First-principles data

With scalar-relativistic PBE0, we obtain for an isolated pair of neutral Si and Bi atoms (lowest electronic state found, relative to the separate atoms) (remark: not checked against measurements) a potential energy of interaction with the atoms 0.25 Å apart of 10795.7 eV, a potential energy of interaction with the atoms 0.3 Å apart of 6948.6 eV, a potential energy of interaction with the atoms 0.35 Å apart of 4704.5 eV, a potential energy of interaction with the atoms 0.4 Å apart of 3292.7 eV, a potential energy of interaction with the atoms 0.45 Å apart of 2355.1 eV and a potential energy of interaction with the atoms 0.5 Å apart of 1720.9 eV.
With rev-vdW-DF2, we obtain for CO$_{2}$ on CH-precovered Ir(111) (3.9 CH/nm²) (1.03 nm² cell) (remark: this method missed its lab check on clean surfaces) a chemisorption or physisorption energy (negative if bound) of -0.22 eV and a change in adsorption energy relative to the clean surface (positive = weaker binding) of -0.05 eV.
With r2SCAN meta-GGA, we obtain for interstitial O in amorphous In-Ga oxide (In:Ga = 2:1) (at a site where it rests at charge 0 as a peroxide ion, with O bonded to Ga at 1.98 Å, In at 2.26 Å, and O bonded to In at 2.22 Å, In at 2.24 Å) (remark: a learned potential made the glass; not checked against measurements, and a related check on crystals missed; the RPA puts such levels lower in energy; one site in one model) a (0/−2) level's depth below the conduction band minimum of 0.59 eV.
With transition-state theory on optB88-vdW//r2SCAN+rVV10, we obtain for the reaction Ru(EtCp)2 → C14H17Ru* + H* (by C-H scission; Ru(EtCp)2 = bis(ethylcyclopentadienyl)ruthenium) at a full inhibitor layer of ethanol (bound by EtOH → C2H5O* + ½ H2; 6.7 per nm²) on bare (110) face of tungsten (1.48 nm² cell, gas at 10 Pa) (remark: not checked against measurements; an unconfirmed saddle; assumes that the H is carried off; with estimated vibrations) a log10 of the net rate per site in s⁻¹ at 150 °C, for this reaction in the absence of competing ones of -16.7, a log10 of the net rate per site in s⁻¹ at 250 °C, for this reaction in the absence of competing ones of -13.8 and a log10 of the net rate per site in s⁻¹ at 350 °C, for this reaction in the absence of competing ones of -11.9.